compound & symmetry & system & theory & ΔE$_{rxn}$ for hydrolytic decomposition yielding HCl [eV per H₂O] \\
\hline
cesium hexachlorotantalate & C2/c & anion: Cl, start: crystal & DFT-r2SCAN & -0.37 \\